monoclinic Bi4STeSe4 (Cm); rev-vdW-DF2; alloy formation enthalpy from the Cm parent compounds Bi4STe5 and Bi4SSe5: -4.085 meV/atom